| Crystal | Space group | Method | Result |
|---|---|---|---|
| Ga3Mg3Rh2Ru | P-62m | r²SCAN | theoretical band gap 0.00 eV |
| CdCl2H2O2Yb | P3m1 | r2SCAN+rVV10 | net moment 0.02 μB per atom |
| C12H18CuN4O4 | P21 | r2SCAN+rVV10 | nearest neighbours (H–O) 0.97 Å; nearest neighbours (N–H) 1.02 Å; nearest neighbours (H–C) 1.08 Å; nearest neighbours (C–O) 1.26 Å; nearest neighbours (N–C) 1.32 Å; nearest neighbours (C–C) 1.39 Å |
| C6HfTa5 | C2/m | r²SCAN | shear modulus 227 GPa; Young's modulus 551 GPa; Poisson ratio 0.22; density 14.2 g/cm³; hydrostatic bulk modulus 324 GPa; universal anisotropy index 0.20 |